First-principles data

[r2SCAN+rVV10] α-cristobalite SiO2(101) surface with 4.9 single silanol groups/nm², reaction O-H* + GeCl4 → O-GeCl3* + HCl (first ligand exchange), simulation cell of area 1.63 nm² (remark: not checked against measurements): pre-reaction adsorption energy (negative = energetically favorable) = -0.45 eV, reaction energy from separated reactants to separated products = 0.03 eV, relative energy of the adsorbed product state before desorption (separated reactants = 0) = -0.39 eV, energy cost of releasing the product molecule from the surface into the gas phase = 0.43 eV